Q: What does r²SCAN give for ordered K1.5Na0.5WO3 (space group P-3) (remark: doubtful)?
A: The mean electron effective mass is 4.63 m_e.